At the r²SCAN level, MoNi9Ga2 (space group P4/mmm, #123) shows a Wad on MgO(001) (r2SCAN) of 0.67 J m-2 and a r2SCAN ratio of work of adhesion on MgO(001) to work of cohesion of 0.16.
At the r²SCAN level, ZrVGe (space group I4/mmm, #139) shows an atomic volume of 17.1 A^3/atom.
At the r²SCAN level, Hf3Co2Zn3 (space group P-62m) shows an atomic volume of 16.1 A^3/atom.
At the r2SCAN+rVV10 level, Ir(111) in contact with Bi2O3(−101) (bismite structure) shows a vertical distance across the interface of 2.03 angstrom.
At the r2SCAN+rVV10 level, Ni(111) on HfO2(001) (baddeleyite structure) (remark: this method failed a lab check: a work of adhesion's change between two substrates) shows an interfacial cleavage energy of 1.63 J m-2, a work of adhesion (capped at twice the metal surface energy) of 1.63 J m-2 and a contact angle of 110 degrees.
According to r²SCAN, PrRh2Ge2 (space group I4/mmm, #139) has a volumetric mass density of 8.94 g/cc, a ΔE vs. competing phases of -63 meV atom⁻¹ and a DOS(EF) of 0.54 per eV per atom.
According to r2SCAN+rVV10 with HSE06 band edges, HfNBr/PtSeS bilayer has a CBO (HfNBr − PtSeS) of 0.573 eV.
According to r2SCAN+rVV10 with HSE06 band edges, a film of olivine-type Ca2GeO4(101) on hexagonal CdS(10-10) has a VBO (Ca2GeO4 − CdS) of -1.50 eV and a CBO (Ca2GeO4 − CdS) of 1.76 eV.